Simulation summary

crystal	case	theory	remark	result
amorphous InGaO_x (In/Ga = 1/1)	O atom (bonded to 1 In and 2 Ga; to 2 In and 2 Ga without the defect; 2.31 Å from the defect) at an O vacancy holding one H (charge +1; as H on metal; the missing O was bonded to 1 In and 2 Ga; nearest metals Ga at 1.8 Å, In at 2.0 Å, Ga at 2.7 Å, Ga at 3.0 Å and In at 3.2 Å)	LAK on r2SCAN geometries	such values missed their lab check; a learned potential made the glass; the sign means little, as η is near 1	oxygen-17 quadrupolar coupling C_Q 3.62 MHz
amorphous In-Zn oxide (In:Zn = 1:5)	O atom (bonded to 4 Zn at 1.91 to 1.98 Å), defect-free, quenched sample 2	LAK on r2SCAN geometries	such values missed their lab check; a learned potential made the glass; the sign means little, as η is near 1	oxygen-17 quadrupolar coupling C_Q -1.75 MHz
a-InGaZnO (In:Ga:Zn = 1:1:4)	O atom (bonded to 1 In, 1 Ga and 2 Zn at 1.84 to 2.24 Å), defect-free, quenched sample 1	r2SCAN with semicore states	such values missed their lab check; a learned potential made the glass	oxygen-17 quadrupolar coupling C_Q -1.85 MHz
a-InGaZnO (In:Ga:Zn = 2:1:1)	O atom (bonded to 1 In, 1 Ga and 2 Zn at 1.88 to 2.27 Å), defect-free, quenched sample 5	HSE06 on r2SCAN geometries	such values missed their lab check; a learned potential made the glass	oxygen-17 quadrupolar coupling C_Q 2.06 MHz
amorphous InGaZnO4 (cooled at 3 K/ps)	O atom (bonded to 2 In and 1 Zn; 3.34 Å from the defect) at interstitial H (charge -1; as a hydroxyl; nearest metals Zn at 2.3 Å, Zn at 2.5 Å, In at 2.6 Å, In at 2.6 Å and Ga at 3.0 Å)	HSE06 on r2SCAN geometries	such values missed their lab check; a learned potential made the glass; it may ionize in a larger cell; metals trap two of the electrons, and in HSE06 such forms are almost never as stable as charge +1	oxygen-17 quadrupolar coupling C_Q 5.00 MHz
amorphous InZnO_x (In/Zn = 1/1)	O atom (bonded to 4 In at 2.08 to 2.33 Å), defect-free, quenched sample 4	r2SCAN	such values missed their lab check; a learned potential made the glass	oxygen-17 quadrupolar coupling C_Q -2.26 MHz; EFG asymmetry parameter η 0.59
amorphous In-Ga-Zn oxide (In:Ga:Zn = 1:1:2)	O atom (bonded to 1 In and 3 Zn at 1.93 to 2.13 Å), defect-free, quenched sample 1	HSE06 on r2SCAN geometries	such values missed their lab check; a learned potential made the glass	oxygen-17 quadrupolar coupling C_Q -2.51 MHz
amorphous InGaO_x (In/Ga = 1/5)	O atom (bonded to 3 Ga; 3.97 Å from the defect) at an O vacancy holding one H (charge -1; as H on metal; the missing O was bonded to 1 In and 3 Ga; nearest metals Ga at 1.5 Å, Ga at 2.1 Å, Ga at 2.1 Å, In at 2.3 Å and In at 3.5 Å)	LAK on r2SCAN geometries	such values missed their lab check; a learned potential made the glass; metals trap two of the electrons, and in HSE06 such forms are almost never as stable as charge +1	oxygen-17 quadrupolar coupling C_Q 5.08 MHz
amorphous In-Zn oxide (In:Zn = 1:3)	O atom (bonded to 1 In and 3 Zn; 3.62 Å from the defect) at an O vacancy holding two H (charge +2; as one H on metal and a hydroxyl; the missing O was bonded to 1 In and 3 Zn; nearest metals Zn at 1.9 Å, Zn at 1.9 Å, In at 2.4 Å, Zn at 2.5 Å and Zn at 3.0 Å)	LAK on r2SCAN geometries	such values missed their lab check; a learned potential made the glass	oxygen-17 quadrupolar coupling C_Q 0.98 MHz
amorphous GaZnO_x (Ga/Zn = 5/1)	O atom (bonded to 2 Ga and 1 Zn; 2.87 Å from the defect) at an O vacancy holding one H (charge +1; as H on metal; the missing O was bonded to 3 Ga; nearest metals Ga at 2.0 Å, Ga at 2.4 Å, Ga at 2.5 Å, Ga at 3.1 Å and Zn at 3.5 Å)	HSE06 on r2SCAN geometries	such values missed their lab check; a learned potential made the glass	oxygen-17 quadrupolar coupling C_Q 5.62 MHz
a-InGaZnO (In:Ga:Zn = 2:2:1)	O atom (bonded to 2 In and 1 Ga; 3.94 Å from the defect) at interstitial H (charge +1; as a hydroxyl; nearest metals Zn at 2.3 Å, In at 2.5 Å, Zn at 2.6 Å, In at 2.6 Å and In at 2.8 Å)	HSE06 on r2SCAN geometries	such values missed their lab check; a learned potential made the glass	oxygen-17 quadrupolar coupling C_Q 5.08 MHz
a-InGaZnO (In:Ga:Zn = 3:1:1)	O atom (bonded to 4 In at 2.16 to 2.37 Å), defect-free, quenched sample 4	HSE06 on r2SCAN geometries	such values missed their lab check; a learned potential made the glass	oxygen-17 quadrupolar coupling C_Q 2.58 MHz
a-InGaZnO (In:Ga:Zn = 1:3:6)	O atom (bonded to 1 Ga and 3 Zn at 1.87 to 2.08 Å), defect-free, quenched sample 2	r2SCAN with semicore states	such values missed their lab check; a learned potential made the glass	oxygen-17 quadrupolar coupling C_Q 2.06 MHz
a-InGaZnO (In:Ga:Zn = 4:2:3)	O atom (bonded to 1 In and 2 Ga at 1.84 to 2.10 Å), defect-free, quenched sample 5	HSE06 on r2SCAN geometries	such values missed their lab check; a learned potential made the glass	oxygen-17 quadrupolar coupling C_Q 5.14 MHz
amorphous InGaO_x (In/Ga = 3/1)	O atom (bonded to 3 In at 2.04 Å), defect-free, quenched sample 1	HSE06 on r2SCAN geometries	such values missed their lab check; a learned potential made the glass	oxygen-17 quadrupolar coupling C_Q 5.01 MHz
a-InGaZnO (In:Ga:Zn = 3:2:1)	O atom (bonded to 2 In, 1 Ga and 1 Zn; 3.18 Å from the defect) at an O vacancy (charge 0; the missing O was bonded to 2 In and 1 Ga; nearest metals In at 1.7 Å, In at 1.8 Å, Ga at 2.4 Å, In at 3.0 Å and Ga at 3.4 Å)	HSE06 on r2SCAN geometries	such values missed their lab check; a learned potential made the glass	oxygen-17 quadrupolar coupling C_Q 1.27 MHz
a-InGaZnO (In:Ga:Zn = 10:1:1)	O atom (bonded to 3 In at 2.10 to 2.11 Å), defect-free, quenched sample 3	LAK on r2SCAN geometries	such values missed their lab check; a learned potential made the glass	oxygen-17 quadrupolar coupling C_Q -4.47 MHz
amorphous Ga2O3	O atom (bonded to 3 Ga; 3.16 Å from the defect) at interstitial H (charge -1; as a hydroxyl; nearest metals Ga at 2.5 Å, Ga at 2.5 Å, Ga at 2.6 Å, Ga at 2.7 Å and Ga at 2.7 Å)	r2SCAN	such values missed their lab check; a learned potential made the glass; metals trap two of the electrons, and in HSE06 such forms are almost never as stable as charge +1; includes a lasting rearrangement of the glass	oxygen-17 quadrupolar coupling C_Q 4.71 MHz; EFG asymmetry parameter η 0.45
amorphous In-Ga-Zn oxide (In:Ga:Zn = 5:1:3)	O atom (bonded to 1 In, 2 Ga and 1 Zn at 1.90 to 2.27 Å), defect-free, quenched sample 2	LAK on r2SCAN geometries	such values missed their lab check; a learned potential made the glass	oxygen-17 quadrupolar coupling C_Q 2.98 MHz
amorphous In-Ga-Zn oxide (In:Ga:Zn = 3:1:2)	O atom (bonded to 3 In and 1 Zn; 3.05 Å from the defect) at interstitial H (charge -1; as H on metal; nearest metals Zn at 1.7 Å, In at 1.9 Å, Ga at 2.4 Å, Zn at 3.2 Å and In at 3.3 Å)	LAK on r2SCAN geometries	such values missed their lab check; a learned potential made the glass; usually not the lowest form at this charge	oxygen-17 quadrupolar coupling C_Q -1.71 MHz
amorphous GaZnO_x (Ga/Zn = 1/5)	O atom (bonded to 4 Zn; 3.38 Å from the defect) at interstitial H (charge +1; as a hydroxyl; nearest metals Zn at 2.4 Å, Zn at 2.5 Å, Zn at 2.5 Å, Zn at 2.6 Å and Zn at 2.6 Å)	r2SCAN	such values missed their lab check; a learned potential made the glass	oxygen-17 quadrupolar coupling C_Q -1.99 MHz; EFG asymmetry parameter η 0.62
a-InGaZnO (In:Ga:Zn = 1:2:1)	O atom (bonded to 1 In and 2 Ga at 1.84 to 2.27 Å), defect-free, quenched sample 3	r2SCAN with semicore states	such values missed their lab check; a learned potential made the glass	oxygen-17 quadrupolar coupling C_Q 4.39 MHz
amorphous In-Ga-Zn oxide (In:Ga:Zn = 2:3:1)	O atom (bonded to 2 In and 1 Ga; 2.24 Å from the defect) at an O vacancy holding one H (charge +1; as H on metal; the missing O was bonded to 2 In, 1 Ga and 1 Zn; nearest metals Ga at 1.8 Å, In at 2.1 Å, Zn at 2.5 Å, In at 2.5 Å and In at 3.6 Å)	r2SCAN	such values missed their lab check; a learned potential made the glass	oxygen-17 quadrupolar coupling C_Q 5.59 MHz; EFG asymmetry parameter η 0.20
amorphous In-Ga-Zn oxide (In:Ga:Zn = 2:1:3)	O atom (bonded to 1 In, 1 Ga and 2 Zn at 1.84 to 2.19 Å) (the higher in coupling of 2 such), defect-free, quenched sample 2	r2SCAN	such values missed their lab check; a learned potential made the glass	oxygen-17 quadrupolar coupling C_Q 2.11 MHz; EFG asymmetry parameter η 0.34